Computed values

Crystal, Case, Theory, Remark, Result
Al2O3/In-terminated InAs(001), Al atom (bonded to 5 O at 1.78 to 1.98 Å; 6.2 Å into the amorphous Al2O3 from the interface) in a stack, PBEsol ΔSCF on HSE06 geometries, atoms' shifts narrowly missed their lab check; one small model of the interface; the frozen core made Al's shifts 12% off in test molecules, "EB − ⟨EB⟩ for Al 2p (average taken inside the amorphous Al2O3) -0.35 eV; Al 2p BE shift due to initial-state effects, relative to the average BE inside the a-Al2O3 layer -0.33 eV; screening contribution to the Al 2p binding energy shift relative to the average in the amorphous Al2O3 interior -0.02 eV"
rutile-type TiO2 with 2 substitutional Sc on the Ti sublattice and 1 vacancy on the O sublattice per 8-formula-unit cell, "lowest arrangement found, (110) film clamped to the lattice of SnO2, space group Cm", HSE06 on r²SCAN+rVV10 geometries, not checked against measurements; for one orientation of the dopants, calculated E_gap 3.76 eV